Computed values

Crystal; Space group; Theory; Result
Li1 P1 Sr1; P-6m2, hexagonal; r2SCAN; "shear modulus 32 GPa; Young's modulus 78 GPa"
H1 Hf1 O1; P-62m, hexagonal; a learned potential, on a structure that the potential relaxed and DFT didn't; "volume by a learned potential, on a structure that it relaxed and DFT didn't 8.89 Å³ per atom; formation energy by a learned potential, on a structure that it relaxed and DFT didn't -1.781 eV per atom; energy above rivals by a learned potential, on a structure that it relaxed and DFT didn't 436 meV per atom"